First-principles data

Crystal, Symmetry, System, Theory, Remark, Result, measured
monoclinic Ag2SnSbTe4, P2/m, -, MS0, -, average DOS within approximately ±0.4 eV of the Fermi level 0.319 states/eV per atom, -
trigonal ZrNbMoN3, P-3m1, "neutral interstitial hydrogen atom, calculated in a cell of 48 atoms", r2SCAN+SOC, -, average DOS within approximately ±0.4 eV of the Fermi level 0.369 states/eV per atom, -
trigonal LaAuAsH, P3m1, "selenium dopant on an arsenic site, 1/8 substitution", WC, -, calculated largest gap near EF 0.304 eV; calculated energy separation between the highest filled and lowest empty states 0.000 eV, -
trigonal Pb6SSe2Te3, P3m1, "iodine dopant on a selenium site (site 2 of 2), 1/8 substitution", LDA, doubtful: it includes the strain energy of another functional's geometry, substitutional energy -0.10 eV, -
CrPt, P4/mmm, "neutral Cr-on-Pt antisite, 32-atom cell", r2SCAN, not the ground state; doubtful, average DOS within approximately ±0.4 eV of the Fermi level 0.846 states/eV per atom; DOS spin polarization near EF 40.66 %; total magnetic moment per cell 24.39 μB; maximum spin magnetic moment on a single atom 2.837 μB, -
tetragonal Zr4AgZn, P4/mmm, "(101) surface, 9.4 Å thick film", LDA, -, WF 3.56 eV, -
rhombohedral BiFeO3, R3c, "Au substituting for Bi, 1 in 8", r2SCAN, -, total magnetic moment per cell 0.000 μB; maximum spin magnetic moment on a single atom 3.880 μB, -
LiYbO2, -, "film, in (001) orientation,, thickness ≈ 7 Å, Fe substituted for the outermost Yb", HSE06, doubtful, electron affinity (EA) 3.69 eV, -
trigonal ScIn5N6, P31m, "arsenic dopant on a nitrogen site (site 2 of 3), 1/18 substitution", r2SCAN, -, calculated largest gap near EF 0.698 eV; calculated energy separation between the highest filled and lowest empty states 0.698 eV, -
monoclinic HfTiS4, P21, -, HSE06, -, formation energy per atom -1.44 eV atom⁻¹, -
orthorhombic Y2IrSi, Amm2, "(010) surface, 8.3 Å thick film", HSE12, -, WF 3.52 eV, -
Cr2Pd3Pt3, Fmmm, -, PBEsol, -, bulk modulus B0 231 GPa, -
tetragonal TaPd5Al4, P4/mmm, -, PET-OMat-S (machine-learned potential), without LO-TO splitting, maximum zone-center phonon frequency (no LO-TO splitting) 293 1/cm, -
Ca3Zn5Ru2O12, R32, -, optB88-vdW, doubtful: it includes the strain energy of another functional's geometry, formation energy per atom -1.90 eV atom⁻¹, -
tetragonal CrIr2Rh, I-4m2, -, PBEsol, -, average DOS within approximately ±0.4 eV of the Fermi level 0.962 states/eV per atom; DOS spin polarization near EF 18.57 %; maximum spin magnetic moment on a single atom 1.389 μB, -
orthorhombic SnO2, Pnma, -, GW (G0W0 from r2SCAN), -, calculated bandgap energy 2.67 eV, SnO2 (tetragonal): band gap 3.6 eV (bulk value)